PBEsol predicts that Co₂ZrSi₂(104) (I4/mmm) (nonmagnetic calculation) has a surface energy σ of 2.4 J m⁻².
r2SCAN predicts that the (20-21) surface of Mg15Al (P-6m2) has a surface energy σ of 0.7 J m⁻².
r2SCAN predicts that Cd₃Th(303̄1) (P6₃/mmc) (remark: perhaps lowered by a distortion) has a surface energy σ of 1.0 J m⁻².
r2SCAN predicts that NiFe₂(111) (Cmcm) has a surface energy σ of 2.5 J m⁻².
LDA predicts that CdRh₂La₂(100) (P4/mbm) has a surface energy σ of 1.1 J m⁻².
r2SCAN+rVV10 gives Bi₂SnAl₄Te(001) (I4̄2m) a surface energy σ of 0.7 J m⁻².
r2SCAN+rVV10 gives Sc₃C(0001) (P3̄m1) a surface energy σ of 1.3 J m⁻².
r2SCAN+rVV10 predicts that SnHgS₃(001) (P2₁/m) has a surface energy σ of 0.2 J m⁻².
r2SCAN predicts that TiZr₂O₆(110) (Pbcn) has a surface energy σ of 1.2 J m⁻².
r2SCAN predicts that PaInO₄(111) (I4₁/amd) (remark: perhaps lowered by a distortion) has a surface energy σ of 1.0 J m⁻².
PBEsol gives MoNbB(131) (Cmcm) a surface energy σ of 3.4 J m⁻².
r2SCAN gives Co₄Fe(210) (I4/m) a surface energy σ of 2.7 J m⁻².
r2SCAN predicts that Fe₂Re₃Si₃(112̄0) (P6₃/mcm) has a surface energy σ of 2.4 J m⁻².
r2SCAN gives Y₂Ce₂O₇(331) (Fd3̄m) (remark: may be polar) a surface energy σ of 0.6 J m⁻².
r2SCAN gives Ga₈Cu₇TlO₁₆(010) (P1) (remark: may be polar) a surface energy σ of 0.7 J m⁻².
r2SCAN+rVV10 gives CaAs₂P(100) (P1̄) a surface energy σ of 0.5 J m⁻².